## MgZnO2 (Pmc2₁) containing 6.6×10²⁰ cm⁻³ Cl dopants on O sites (Cl occupancy of 1.56% of the O sites), ordered alloy, periodic array of neutral dopants, site beside 2 Mg and 2 Zn, at the undoped r2SCAN lattice, site symmetry m, no spin-orbit coupling
TASK on r²SCAN geometries results
remark: not checked against measurements; another form is close in energy, and other methods may prefer it
valence-band shift ΔEv relative to the undoped crystal, aligned at the host cores: -0.009 eV
spectral weight retained by the valence band edge: 94 %
projection of the VBM state onto Cl: 0.1 %
EC(doped) − EC(undoped) with the host cores aligned: -0.036 eV
spectral weight retained by the conduction band edge: 99 %
Cl-projected weight of the conduction-band edge: 0.7 %

## fluorinated m-HfO2(-111) with 18.3 F/nm², ligand transfer F* + HBr → Br* + HF, which hands Br to a top Hf atom (originally bonded to 5 F and 3 O), 1.31 nm^2 surface supercell
RPBE//r²SCAN+rVV10 results
remark: not checked against measurements; a surface atom is also pulled from its site; other bonds change too; the starting site has a lower form; the surface is metastable, as it has a lower form
ΔE_rxn (separated reactants → adsorbed products, before desorption): -0.56 eV

## HfN [Fm-3m], C_{i} diffusion, C on the N site with that atom kicked out in the ground state, at the highest saddle point for 3D diffusion, where C has 4 N and 4 Hf neighbors
r²SCAN results
C Bader charge: -1.18 e
volume of the C atom's Bader basin: 8.4 Å³

## O vacancy next to 2 substitutional N on 2 neighboring O sites, near the interface of amorphous SiO2 on amorphous InGaZnO4, 2.2 Å deep in a-InGaZnO4, measured from interface 1
HSE results
remark: one site in one model; a lower structure may be missing; not checked against measurements
ΔE_pass vs. gas-phase N2 and O2 molecules, negative if exothermic, EF at the mid-gap of a-InGaZnO4: 9.28 eV

## aqueous oxidation of the Ge-Ge bond of Ge(OGeH3)3-GeH3 (a cluster model of germanium under its native oxide) by peracetic acid, multistep oxidation in 1 M etchant with 3 extra explicit solvent waters
LC-ωPBE-D3(BJ)/SMD//B3LYP-D4 results
remark: this method missed its lab check; the change with temperature is unreliable; B3LYP-D4 and ωB97M-V disagree, so the saddle may be misplaced; ωB97M-V's barriers for Ge and SiGe are far above those from measured etch rates
log₁₀(k_TST/s⁻¹) per bond (80 °C, [etchant] = 1 M): -7.6

## cluster of 4 Zn atoms on the bare RuAl(110) surface, most stable structure located, not reacted with the substrate
GGA-PBEsol results
remark: the same calculation in r2SCAN+rVV10 missed its lab check; a larger cell may hold a lower, longer shape
binding energy per atom relative to isolated adatoms (positive = bound): 0.07 eV
energy to remove one atom from the cluster as an isolated adatom: -0.19 eV
E_f/atom, referenced to the bulk metal: -0.43 eV
E_bind per atom, free-atom reference (positive = stable): 2.01 eV
energy to split into supported clusters of 2 and 2 atoms: -0.15 eV

## bare Ta(110) surface, ordered monolayer of the thiol C11H22S (R-SH → RS* + ½ H2, R = undec-10-enyl), 3.72 × 10¹⁴ molecules/cm², 2 per cell
rev-vdW-DF2 results
N_gauche in the tails: 0 per cell
average number of bonds between adsorbate and surface, Nb: 4 per molecule
bond length ⟨r(S_mol–Ta_surf)⟩: 2.60 Å

## layered hexagonal AlN co-doped with 12.5 cat% Li and 25 cat% Si, held flat, 0 GPa, Al30Si12Li6N48 quasirandom supercell, single configuration
r²SCAN results
remark: the same calculation in HSE06 missed its lab check
theoretical band gap Eg (counting any defect levels): 3.0 eV

## elementary step CH3C(CH)CH* → CH3C(C)CH* + H* on the Al/Cu-terminated θ-CuAl2(101) surface
harmonic transition-state theory on rev-vdW-DF2 results
remark: this method missed its lab check on barriers; the surface itself rearranges
log10 of the forward rate constant in s⁻¹ at 200 °C: 1.6
log10 of the forward rate constant in s⁻¹ at 300 °C: 3.6
log10 of the forward rate constant in s⁻¹ at 400 °C: 5.0

## AlN (P63mc) with Ge on 2.78% of the Al sites (1.3×10²¹ cm⁻³), periodic array of neutral dopants, at the undoped r2SCAN lattice, no spin-orbit coupling
HSE06 on r²SCAN geometries results
remark: not checked against measurements
valence-band shift ΔEv relative to the undoped crystal, aligned at the host cores: -0.002 eV
spectral weight retained by the valence band edge: 95 %
projection of the VBM state onto Ge: 0.8 %
energy of the minority-spin valence band edge relative to the majority-spin edge: 0.056 eV

## HCl on NbSi2(10-12) with Si termination and an O precoverage of 13.7 per nm², cell cross-section 1.53 nm^2
optB88-vdW//rev-vdW-DF2 results
remark: the same calculation in rev-vdW-DF2 missed its lab check on clean surfaces; the surface itself rearranges; the layer rearranges into a lower form than its reference; an adsorbed state may be short-lived; only a state on top of the layer, and a chemisorbed one may have been missed; may include a further rebuilding of the surface
E_ads (negative if bound): -0.30 eV

## CoSi2 [Fm-3m], Hf on Si's site near Si on Co's site
RPBE + defect scattering theory results
remark: not checked against measurements
dilute-limit defect resistivity per at.%: 16.5 μΩ cm per at.%